- SrCu2S2 in Pnma, at 300 K: r2SCAN frequency below which heat is carried (50%) 39 cm-1, frequency below which heat is carried (90%) 112 cm-1
- Cu2HfTe3 in #12, at T = 300 K: r2SCAN frequency below which heat is carried (50%) 27 cm-1, frequency below which heat is carried (90%) 61 cm-1
- TiOCl in Pmmn, at 300 K: r²SCAN+U+rVV10 frequency below which heat is carried (50%) 91 cm-1, frequency below which heat is carried (90%) 356 cm-1
- Mn(SO4)2 in C2/m, at 300 K: r²SCAN+U+rVV10 frequency below which heat is carried (50%) 78 cm-1, frequency below which heat is carried (90%) 341 cm-1